DFT results

We ran r2SCAN+rVV10 on La5Al2Te2 in Cmce and found that its net magnetization is 0.29 Bohr magnetons per atom.
We ran r2SCAN+U+rVV10 on Rb3TiBr6 in No. 14 and found that its magnetization is 0.033 T.
We ran r2SCAN on Mg2NiCuGa4 in No. 38 and found that its ε2^inter(3 eV) is 21 and its ε2^inter(5 eV) is 6.2.
When MgAg2Bi in No. 123 is calculated with r2SCAN, the elastic stiffness constant C11 is 72.2 GPa, the elastic stiffness constant C12 is 65.3 GPa, the elastic stiffness constant C13 is 59.6 GPa, the elastic stiffness constant C33 is 82.2 GPa, the elastic stiffness constant C44 is 26.9 GPa and the elastic stiffness constant C66 is 22.5 GPa.
When MnFe6Al5 in No. 65 is calculated with r2SCAN, the calculated energy gap is 0.00 eV.
When Pt4Cu4Au5 in No. 87 is calculated with r2SCAN, the Pt 5d PDOS per atom integrated over occupied states is 9.2, the barycentre of the filled part of the Pt 5d band referenced to the Fermi energy is -2.82 eV, the Cu 3d PDOS per atom integrated over occupied states is 9.8, the barycentre of the filled part of the Cu 3d band referenced to the Fermi energy is -2.22 eV, the Au 5d PDOS per atom integrated over occupied states is 9.7 and the barycentre of the filled part of the Au 5d band referenced to the Fermi energy is -4.53 eV.
We ran r2SCAN on CuMoO4 in No. 2 and found that its elastic stiffness constant C24 is 15.2 GPa, its elastic stiffness constant C25 is 0.1 GPa, its elastic stiffness constant C26 is 4.8 GPa, its elastic stiffness constant C34 is 36.6 GPa, its elastic stiffness constant C35 is 8.8 GPa and its elastic stiffness constant C36 is 3.6 GPa.
We ran r2SCAN+rVV10 shifted to the HSE06 gap on RbLuMgSe3 in No. 63 and found that its lowest photon energy with direct absorption coefficient α_dir ≥ 1 μm⁻¹ is 3.48 eV, its calculated energy difference ΔE (absorption onset minus band gap) is 0.13 eV, its lowest photon energy with direct absorption coefficient α_dir ≥ 10 μm⁻¹ is 4.05 eV, its linear absorption coefficient (direct transitions, 589 nm) is 0.00 per μm and its ideal solar conversion efficiency of a 0.5 micron thick PV cell without phonon-assisted absorption is 1.3 %.